Calculated properties

Formula  System  Theory  Remark  Result
monoclinic HfO₂  vacant O site, on the O site with 3 Hf neighbours at a mean 2.08 Å, net spin 0 μB at charge +2 and 1 μB at charge +1  r²SCAN  the host also self-traps holes; such values missed their lab check  luminescence band width at 0 K for capture of a hole by the defect with charge +1 0.50 eV
gas-phase dissociative ionization e⁻ + SiMe2F(NHSiMe3) → SiMe2(NHSiMe3)⁺ + F + 2 e⁻  -  ωB97M-V//ωB97X-D3(BJ)  not checked against measurements  thermochemical reaction threshold ΔE(0 K) 12.29 eV